Computed values

GGA-PBEsol run on CsRb2TcO4 in I-4 finished: electron effective mass = 1.44 m_0
MS2 run on Li2Nb2Se3Te in P3m1 finished: electron effective mass = 0.52 m_0
r²SCAN run on FrKTiCl6 in No. 216 (remark: doubtful) finished: electron effective mass = 2.90 m_0
vdW-DF2 run on MgCdZn2O4 in Pmm2 finished: electron effective mass = 0.17 m_0
WC run on CsAlH2 in No. 63 finished: electron effective mass = 0.29 m_0
PBEsol+D3 run on CaMgSi in No. 216 finished: electron effective mass = 0.33 m_0
SG4 run on HgHI in P1 finished: electron effective mass = 0.43 m_0
MS1 run on CsLiHgSe2 in No. 119 finished: electron effective mass = 0.19 m_0
r²SCAN run on HgAl4As4S in No. 160 finished: electron effective mass = 0.16 m_0
GGA-PBEsol run on ordered Hg0.25Zn0.75S0.25Se0.75 in No. 8 finished: electron effective mass = 0.06 m_0
GGA-PBEsol run on Ba3PbZr2O9 in No. 164 finished: electron effective mass = 0.64 m_0
TPSS run on PbHgSe2 in R3m finished: electron effective mass = 0.33 m_0